{"compound": "MoO(H2O)(NH2)* → MoO(NH2)* + H2O* on the Mo/N-terminated β-Mo2N(001) surface", "method": "optB88-vdW//rev-vdW-DF2", "remark": "this method puts whole depositions too far uphill", "reaction energy for separately adsorbed reactants and products [eV]": -0.09}
{"compound": "the reaction CHCHCHCHC* → CHCHCHC* + CH* on Al/Ir-terminated IrAl(110)", "method": "rev-vdW-DF2", "remark": "not checked against measurements", "reaction energy for separately adsorbed reactants and products [eV]": 0.30}
{"compound": "reaction Ti(C6H6)* → Ti(cyclo[CCHCHCHCHCH])* + H* on Si-terminated TiSi(210) (axes b < c < a)", "method": "r2SCAN+rVV10//rev-vdW-DF2", "remark": "this method puts whole depositions too far uphill", "reaction energy for separately adsorbed reactants and products [eV]": -0.05}
{"compound": "SiCl2OC(CH3)(CHC(CH3)(O))* → acac* + SiCl2* on Ni/Si-terminated NiSi(111)", "system": "acac: acetylacetonate", "method": "optB88-vdW//rev-vdW-DF2", "remark": "not checked against measurements; the surface itself rearranges", "reaction energy for separately adsorbed reactants and products [eV]": 0.12}
{"compound": "hydroxylated (-111) surface of monoclinic HfO2, bearing 2.3 terminal and 2.3 bridging OH groups per square nanometre", "system": "reaction O-H* + O-HfBr3* → (O)2HfBr2* + HBr (later ligand exchange; following O-H* + HfBr4 → O-HfBr3* + HBr; the grafted Hf is bonded to two O and one OH of the surface), 1.31 nm² cell", "method": "rev-vdW-DF2//r2SCAN+rVV10", "remark": "not checked against measurements; other bonds change too", "reaction energy with products at infinite separation [eV]": 2.21, "ΔE_r to the adsorbed product state, prior to desorption [eV]": 1.69, "product desorption energy [eV]": 0.52}
{"compound": "cleavage of hydrogen from surface-bound CH3C(CH3)NCCH2, with CH3C(CH2)NCCH2 and H both staying adsorbed, on NiSi2(111) terminated by silicon", "method": "RPBE//rev-vdW-DF2", "remark": "not checked against measurements", "reaction energy for separately adsorbed reactants and products [eV]": 0.09}
{"compound": "reaction MoCp(CO)2(NO)* → MoCp(CO)(NO)* + CO* on Mo(110)", "method": "rev-vdW-DF2", "remark": "this method puts whole depositions too far uphill", "reaction energy for separately adsorbed reactants and products [eV]": -0.04}
{"compound": "dimerized Ge(100)-(2×1) with one OH at the same end of every dimer in the row and one H at the opposite end", "system": "etch step (*Ge)2(*GeH)Ge(OH) + HCl(g) → (*Ge)2(*GeH)GeCl + H2O(g) (HCl replacing OH), at the Ge that starts bonded to O at 1.80, Ge at 2.44, Ge at 2.45 and Ge at 2.52 Å, whose 1.80 Å bond breaks, 1.28 nm² cell", "method": "HSE06-D3(BJ)//r2SCAN+rVV10", "remark": "not checked against measurements", "reaction energy ΔE_r (free reactants → free products) [eV]": -0.68, "final-state energy relative to the separated reactants (products still adsorbed) [eV]": -1.26, "desorption energy of the gas-phase product [eV]": 0.58}
{"compound": "reaction Ti(N(CH3)2)3(Cp)* → Ti(cyclo[CCHCHCHCH])(N(CH3)2)3* + H* on Si-terminated C49-TiSi2(021) (axes a < c < b)", "method": "optB88-vdW//rev-vdW-DF2", "remark": "this method puts whole depositions too far uphill", "reaction energy for separately adsorbed reactants and products [eV]": -0.40}
{"compound": "the reaction Ta(CH3)3Cl2* + SiCl3* → Ta(CH3)3Cl* + SiCl4* on Si-terminated TaSi2(10-12)", "method": "optB88-vdW//rev-vdW-DF2", "remark": "this method puts whole depositions too far uphill", "reaction energy for separately adsorbed reactants and products [eV]": 0.87}
{"compound": "the reaction CH3C(CH2)NH2* → CH3C(CH)NH2* + H* on Al/Ni-terminated NiAl(110)", "method": "RPBE//rev-vdW-DF2", "remark": "not checked against measurements", "reaction energy for separately adsorbed reactants and products [eV]": 0.53}
{"compound": "amorphous SiO2 with 4.1 OH per 100 Å² of surface", "system": "reaction WF6 → WF5* + F* at a full inhibitor layer of acetic acid (bound by AcOH + OH* → C2H3O2* + H2O; 3.4 per nm²), 1.45 nm² cell", "method": "rev-vdW-DF2//r2SCAN+rVV10", "remark": "not checked against measurements; one patch of a glass that a learned potential made; other bonds change too; the slab has a lower form", "reaction energy from the separated reactants to the adsorbed products [eV]": -0.04}
{"compound": "the reaction NH3* + O* → NH2* + OH* on Ni-terminated δ-Ni2Si(100) (axes b < a < c)", "method": "optB88-vdW//rev-vdW-DF2", "remark": "not checked against measurements", "reaction energy for separately adsorbed reactants and products [eV]": 0.08}
{"compound": "amorphous Al2O3 with 7.2 OH per nm²", "system": "reaction GaMe3 → GaMe2* + Me* (GaMe3 = trimethylgallium), 1.11 nm² cell", "method": "r2SCAN+rVV10", "remark": "not checked against measurements; one patch of a glass that a learned potential made; other bonds change too; the slab has a lower form", "reaction energy from the separated reactants to the adsorbed products [eV]": -0.67}
{"compound": "reaction Al(hfac)(CH3)2* → Al(hfac)(CH3)* + CH3* on Rh(111)", "system": "hfac: hexafluoroacetylacetonate", "method": "RPBE//rev-vdW-DF2", "remark": "this method puts whole depositions too far uphill; a bond is so stretched that an adsorbate may be little more than its pieces", "reaction energy for separately adsorbed reactants and products [eV]": -0.41}
{"compound": "the reaction CH3NCCH2* + O* → CH2CNCH2* + OH* on Cu(111)", "method": "rev-vdW-DF2", "remark": "not checked against measurements", "reaction energy for separately adsorbed reactants and products [eV]": -0.24}
{"compound": "CH(a) → C(a) + H(a) over the Al/Co-terminated CoAl(110) facet", "method": "r2SCAN+rVV10//rev-vdW-DF2", "remark": "not checked against measurements; the slab's lower magnetic state isn't used", "reaction energy for separately adsorbed reactants and products [eV]": -0.03}
{"compound": "the reaction cyclo[CCHCHCHCHCH]* → CHCHCHCHCHC* on Si-terminated tetragonal MoSi2(112)", "method": "RPBE//rev-vdW-DF2", "remark": "not checked against measurements", "reaction energy for separately adsorbed reactants and products [eV]": 1.23}
{"compound": "H-covered GaN(0001), strained by +3.0% in its plane", "system": "reaction H* + H* → H2(g) (recombinative desorption) at two neighbouring top atoms (Ga-H and Ga-H), H on three top atoms in four, 1.11 nm² cell", "method": "HSE06-D3(BJ)//r2SCAN+rVV10", "remark": "not checked against measurements", "reaction energy with products at infinite separation [eV]": 2.49, "ΔE_r to the adsorbed product state, prior to desorption [eV]": 2.27, "product desorption energy [eV]": 0.22}
{"compound": "the reaction COOH* → CO* + OH* on Ru(10-11)", "method": "optB88-vdW//rev-vdW-DF2", "remark": "not checked against measurements", "reaction energy for separately adsorbed reactants and products [eV]": -0.99}
{"compound": "otherwise clean Si(001)-2×1 with one Ge atom in the nearest like top site not bonded to the site", "system": "reaction SiH2Cl* → SiH2* + Cl* (decomposition of an adsorbed fragment; the group's Cl moves to a surface Si atom that is three or more bonds from its site, and its Si atom bonds to a surface Si atom that is two bonds from its site) at the two atoms of one dimer (Si-SiH2Cl and Si-Cl), 2.36 nm² cell", "method": "r2SCAN+rVV10", "remark": "not checked against measurements; the path was followed in a higher electronic state", "Δ_rE [eV]": -0.72}
{"compound": "surface reaction Ti(HN(CH3)2)(NH2)(ads) → Ti(NH2)(ads) + HN(CH3)2(ads) on TiN(100) with mixed N/Ti termination", "method": "optB88-vdW//rev-vdW-DF2", "remark": "this method puts whole depositions too far uphill", "reaction energy for separately adsorbed reactants and products [eV]": 0.37}
{"compound": "clean W(110) surface", "system": "reaction MoCl5 → MoCl4* + Cl* at a full inhibitor layer of diethyl disulfide (bound by Et2S2 → 2 C2H5S*; 2.7 per nm²), less one molecule per cell,, 1.48 nm² cell", "method": "r2SCAN+rVV10", "remark": "not checked against measurements; the inhibitors move aside, over an unknown barrier", "reaction energy from the separated reactants to the adsorbed products [eV]": -6.28}
{"compound": "Al(C2H5)3I* + TiI3* -> Al(C2H5)2I* + Ti(C2H5)I3* on Al-terminated Al3Ti (110)", "method": "optB88-vdW//rev-vdW-DF2", "remark": "this method puts whole depositions too far uphill", "reaction energy for separately adsorbed reactants and products [eV]": -0.26}
{"compound": "borophosphosilicate glass (Si28B6P4O75, B:P:Si = 3:2:14)", "system": "reaction B-O + HCl → B-Cl + H-O of one molecule with one B-O bond, at one 1.37 Å bond picked for a low transition state, with the attacked B bonded to 3 O, and the leaving O to 1 B and 1 Si at an angle of 118° to the bond", "method": "PBE0-D3(BJ) on r2SCAN+rVV10 geometries", "remark": "the same calculation in r2SCAN+rVV10 missed its lab check on reaction energies; the glass is a bond-switching model; the attacked bond doesn't fully break", "overall reaction energy from the free gas molecule and guest-free glass to the product (negative if downhill) [eV]": 0.38}
{"compound": "hydroxylated wurtzite ZnO(0001) surface with a bridging OH density of 5.6 nm⁻²", "system": "reaction O-H* + SiH2Cl2 → O-SiH2Cl* + HCl (first ligand exchange), 1.08 nm² cell", "method": "ωB97M-V//r2SCAN+rVV10", "remark": "not checked against measurements; other bonds change too; the polar slab has an unscreened field", "net reaction energy including product desorption, from separated reactants to separated products [eV]": -0.58}
{"compound": "the reaction CH3C* → CH3* + C* on Co/Si-terminated CoSi(100)", "method": "optB88-vdW//rev-vdW-DF2", "remark": "not checked against measurements; the surface itself rearranges", "reaction energy for separately adsorbed reactants and products [eV]": 0.90}
{"compound": "Si2H6* -> SiH3SiH2* + H* on IrSi(011) with Si termination, in the b < a < c setting", "method": "rev-vdW-DF2", "remark": "not checked against measurements; an adsorbate has partly split", "reaction energy for separately adsorbed reactants and products [eV]": -2.05}
{"compound": "AlN(0001) with 3/4 ML NH2 and 1/4 ML NH3 on the top-layer Al atoms", "system": "reaction N-H* + RuO4 → N-RuO3(OH)*, 1.00 nm² cell", "method": "HSE06-D3(BJ)//r2SCAN+rVV10", "remark": "not checked against measurements; its electronic state is in doubt; the polar slab has an unscreened field", "reaction energy from the separated reactants to the adsorbed products [eV]": 1.05}
{"compound": "Rh(PF3)3* → Rh(PF3)2* + PF3* on Si-terminated RhSi(011) (MnP type, lattice parameters b < a < c)", "method": "rev-vdW-DF2", "remark": "this method puts whole depositions too far uphill", "reaction energy for separately adsorbed reactants and products [eV]": -0.40}
{"compound": "Zn2SiO4 in non-crystalline form", "system": "reaction Si-O + HF → Si-F + H-O of one molecule with one Si-O bond, at one 1.64 Å bond picked for a low transition state, with the attacked Si bonded to 4 O, and the leaving O to 1 Si and 2 Zn at angles of 108° and 125° to the bond", "method": "r2SCAN+rVV10", "remark": "this method missed its lab check on reaction energies; a learned potential made the glass; other bonds change too; the search is unsure in glasses with a metal; includes a lasting rearrangement of the glass", "overall reaction energy from the free gas molecule and guest-free glass to the product (negative if downhill) [eV]": -0.59}
{"compound": "the reaction CH3CH2CH3* → CH3CH2CH2* + H* on Si-terminated HfSi(210) (axes b < c < a)", "method": "optB88-vdW//rev-vdW-DF2", "remark": "not checked against measurements", "reaction energy for separately adsorbed reactants and products [eV]": 0.64}